1. monoclinic ZrO2 in P21/c, (11-1) surface, ending in O over O and O: r²SCAN filled surface states above valence top 0.30 eV, tensile surface stress averaged over directions 3.1 N/m
2. Sb$_{4}$(P$_{2}$Se$_{6}$)$_{3}$ in P2$_{1}$/c, no. 14, (1 0 -4) surface plane, top layer Se, then Se and Se: r²SCAN+rVV10 filled surface states above valence top 0.15 eV, tensile surface stress averaged over directions 0.1 N/m